First-principles data

When BaPd12B6 (R-3m) is calculated with r2SCAN, the ΔE_f is -0.3 eV atom⁻¹. We ran r2SCAN on Ti₃Pd₁₂Al (P4/mmm) and found that its ΔE_f is -0.7 eV atom⁻¹.